Computed values

r2SCAN run on ScVAu4 [P4/mmm], (110) surface, 9.7 Å film finished: N(E) within ~0.2 eV of EF = 0.511 states/eV per atom, max. atomic spin moment ms = 2.437 μ_B
r2SCAN+D3(BJ)-ATM run on Ti4C [R-3m], (10-11) surface, 10.3 Å film finished: N(E) within ~0.2 eV of EF = 0.969 states/eV per atom
HSE06 run on TaV₅C₆ (010) [C2/m, #12], 4.4 Å slab finished: N(E) within ~0.2 eV of EF = 0.434 states/eV per atom
MS-B86bl run on Au2SnSb [R3m], (11-20) surface, 6.2 Å film finished: N(E) within ~0.2 eV of EF = 0.491 states/eV per atom
PBEsol run on ZrAg5 [P4/mmm], (110) surface, 4.1 Å film (remark: doubtful) finished: N(E) within ~0.2 eV of EF = 0.864 states/eV per atom
optB86b-vdW+SOC run on IrCoGe₂ (110) [Fm3̄m, #225], 6.3 Å slab (remark: doubtful) finished: N(E) within ~0.2 eV of EF = 0.677 states/eV per atom, max. atomic spin moment ms = 0.750 μ_B, maximum absolute m_orb over all atomic sites = 0.069 μ_B
r2SCAN run on Hf2Zr3Rh3 [Immm] finished: N(E) within ~0.2 eV of EF = 0.869 states/eV per atom
r2SCAN run on MnP-type FeAs (001) [Pnma, #62], 8.9 Å slab (remark: not the ground state) finished: N(E) within ~0.2 eV of EF = 0.579 states/eV per atom, spin polarization near the Fermi level = -23.56 %, max. atomic spin moment ms = 2.488 μ_B